Computed values

formula & space group & theory & result \\
\hline
Bi$_{4}$InS$_{7}$ & Cm & r2SCAN+rVV10 & states at the Fermi level per eV per atom of its element (Bi 6s) 0.010; states at the Fermi level per eV per atom of its element (Bi 6p) 0.61; states at the Fermi level per eV per atom of its element (In 5s) 0.49; states at the Fermi level per eV per atom of its element (In 5p) 0.057; states at the Fermi level per eV per atom of its element (S 3p) 0.14 \\
CaNbO$_{4}$ & P$\bar{1}$ & r2SCAN & hole mass (at 38° from the normal to the ab plane) 2.1 m_e; hole mass (at 34° from a) 22 m_e \\